Simulation summary

With r²SCAN0, we obtain for Au₈SiGeO₈ (space group P-4) a calculated band gap Eg of 2.4 eV. With PBEsol, we obtain for a La substitutional on Ba in BaAu₂O₂ (space group Fddd) (substitution level 1/6) a substitutional energy of 0.2 eV. Calculations on an Y substitutional on Sc (15-fold site) in Sc₅Si₃ (space group P6₃/mcm) (substitution level 1/30) with r²SCAN+SOC yield an electronic DOS in a window of about ±0.4 eV centered on the Fermi energy of 0.606 states/eV per atom. Calculations on a neutral Ni-on-Ti antisite (9-fold site) in HfTi2Ni2Si3 (space group Pm) (32-atom cell) with BEEF-vdW yield an electronic DOS in a window of about ±0.4 eV centered on the Fermi energy of 0.788 states/eV per atom.